| compound | symmetry | theory | result |
|---|---|---|---|
| HfNi4As2 | P42/mnm | DFT (r2SCAN) | shear modulus 64.5 GPa; Young's modulus 174 GPa; Poisson coefficient 0.35; theoretical density 10.3 g cm⁻³; bulk modulus (K) 190 GPa; universal anisotropy 0.16 |
| USnTe4 | Cmc21 | r2SCAN+rVV10 | μ_0M_s 0.12 T |